First-principles data

Q: What does DFT (r2SCAN) give for Hf5Rh3 [P4/mmm]?
A: The mean Bader basin volume (Hf) is 15.8 Å³ and the mean Bader basin volume (Rh) is 21.7 Å³.

Q: What does DFT (r2SCAN) give for CuNbO<sub>3</sub> [R-3c]?
A: The mean Bader basin volume (Cu) is 11.3 Å³, the mean Bader basin volume (Nb) is 9.1 Å³ and the mean Bader basin volume (O) is 11.6 Å³.